DFT results

| compound | symmetry | system | method | result |
|---|---|---|---|---|
| Y5Ir2 | C2/c | (001) surface, 3.5 Å film | hybrid DFT (HSE06) | density of states within about 0.2 eV of the Fermi level 0.879 states/eV per atom |
| RhLaGe | I4₁md, no. 109 | (110) surface, 4.6 Å film | HISS+SOC | density of states within about 0.2 eV of the Fermi level 0.628 states/eV per atom |
| Ga₂ZnV | I4̄m2, no. 119 | - | DFT (LDA) | density of states within about 0.2 eV of the Fermi level 0.495 states/eV per atom; mean Fermi velocity 3.671 10⁵ m/s |
| Ni₂CoMoSi₅ | Imm2, no. 44 | - | optPBE-vdW | density of states within about 0.2 eV of the Fermi level 0.539 states/eV per atom |